With r2SCAN, we obtain for the (101) surface of FeCoSn2 (space group P2/m) (ending in half a plane of Sn over half a plane of Fe, half a plane of Sn and 2 Sn) a γ_surf of 1.05 J m⁻².
With r2SCAN+rVV10, we obtain for the F9 Mo1 O1 Sb1 (10-2) surface (space group P2_1/c) (F-terminated, with F beneath) a γ_surf of 0.13 J m⁻².
Calculations on the ordered Mg0.5Zn0.5O (11-20) surface (space group P3m1) (MgZnO2-terminated, with MgZnO2 beneath) with r2SCAN yield a γ_surf of 1.35 J m⁻².
With r2SCAN, we obtain for a (100)-oriented surface of Pu-Pd compound PuPd (space group Pnma) (Pd-terminated, with Pu beneath) a γ_surf of 1.22 J m⁻².